DFT results

crystal  space group  system  functional  remark  result
rhombohedral SrBi2SnO6  R3, #146  at 4 GPa  DFT (r2SCAN)  without LO-TO splitting  highest zone-center phonon 613 cm-1
rhombohedral FeCr2SnO6  R3, #146  -  r²SCAN+rVV10  -  volume 10.4 Å³/atom
ZrTiSi  I4/mmm  -  hybrid DFT (HSE06)  without LO-TO splitting  highest zone-center phonon 344 cm-1
tetragonal Pr2Sn2O5S2  I4/mmm, #139  -  DFT (PBEsol)  -  density 5.955 g/cm³; mean distance to the nearest neighbour 2.260 Å; lattice constant a 3.925 Å; lattice constant c 24.02 Å; mean distance from the Sn site to its 5 nearest neighbours 2.038 Å